Computed values

a-InGaZnO4 obtained at a quenching rate of 270 K ps⁻¹, O atom (bonded to 2 In, 1 Ga and 1 Zn; 3.01 Å from the defect) at an O vacancy (charge 0; the missing O was bonded to 1 In, 1 Ga and 2 Zn; nearest metals In at 1.6 Å, Zn at 1.8 Å, Ga at 2.3 Å, Zn at 2.8 Å and Ga at 3.4 Å); HSE06 on r²SCAN geometries (remark: such values missed their lab check; a learned potential made the glass); ¹⁷O QCC (C_Q) 2.84 MHz